Computed values

- interstitial O at the interfaces of SiO₂ with both polar surfaces of 4H-SiC, 0.7 Å into the amorphous SiO2 from interface 1, the Si face, (0001), of 4H-SiC against SiO2, bonded to 1 C + 1 Si at charge +2, bonded to 1 Si at charge -2: HISS (remark: one site in one model; a metastable level in HSE06; the same calculation in HSE06 missed its lab check) +2/+1 CTL referenced to the 4H-SiC VBM 0.88 eV, +1/0 CTL referenced to the 4H-SiC VBM 0.83 eV